Formula, Symmetry, Theory, Remark, Result
trigonal Sn₂SrCs₃Cl₉, "P3̄m1, no. 164", HSE06, -, calculated VBM–CBM gap 3.06 eV
Pd3Cu4Au, P4/mmm, r2SCAN, "metallic, and in good metals electrons carry most of the heat", B/G ratio 3.98; longitudinal speed of sound 4.39 km s⁻¹; v_t 1.90 km s⁻¹; average sound velocity 2.15 km s⁻¹; T_Debye 269 K; minimum lattice thermal conductivity κ_min 0.80 W m⁻¹ K⁻¹
monoclinic Zn₂Mg₂Sc₃, "C2/m, no. 12", r2SCAN, -, principal component of the electric field gradient at the magnesium site -0.35 ×10²¹ V/m²; EFG asymmetry (Mg) 0.95; Mg quadrupolar coupling constant C_Q (absolute value) 1.69 MHz; highest-frequency Mg NQR line 0.450 MHz; principal component of the electric field gradient at the zinc site 1.98 ×10²¹ V/m²; EFG asymmetry (Zn) 0.25
monoclinic URb₃I₂Cl₆, "C2/m, no. 12", HSE06, -, calculated VBM–CBM gap 1.68 eV